Calculated properties

clean (110) surface of RuAl, surface Ru atom (bonded to 6 Al and 4 Ru, and to 2 Cl of the adsorbate; 0.2 Å above the adsorbate-free surface's top heavy atom) beside reacted WCl6 (split into Cl4W (on Al and Ru) and 2 × Cl (on Al and Ru)), adsorbed at a surface density of 1.00 × 10¹⁴ per cm²
functional: r²SCAN ΔSCF on r²SCAN+rVV10 geometries
remark: its lab check passed, but had no case like this; its calibration, in a metal, may not carry over; other products may be lower
Ru 3d5/2 BE (vs. EF, one-point calibration to experiment): 278.88 eV

Ru(0001) with a quarter monolayer of atomic oxygen adsorbed at hcp hollows in a (2×2) arrangement, surface Ru atom (bonded to O and 9 Ru, and to Sn of the adsorbate; 1.1 Å below the adsorbate-free surface's top heavy atom) beside intact adsorbed Sn(NMe2)4, adsorbed at a surface density of 0.99 × 10¹⁴ per cm²
functional: PBEsol ΔSCF on r²SCAN+rVV10 geometries
remark: its lab check passed, but had no case like this; at best metastable, as a reacted form is lower; a bond of the surface opens
Ru 3d5/2 BE (vs. EF, one-point calibration to experiment): 279.99 eV
Ru 3d5/2 CLS relative to the substrate component: -0.01 eV